Simulation summary

Ru (10$\bar{1}$5)[1$\bar{2}$10] STGB (hcp), pulled along its normal at 0 K with the lateral lattice held, 60-site bicrystal 2.7 Å across at its narrowest with boundaries 12 Å apart, 450 eV cutoff, strain counted from the clean bicrystal's length, tension positive; PBEsol; normal stress (at 0% strain): 0.2 GPa; normal stress (at 3% strain): 13.9 GPa; normal stress (at 6% strain): 24.1 GPa; normal stress (at 9% strain): 30.4 GPa; normal stress (at 9.75% strain): 31.3 GPa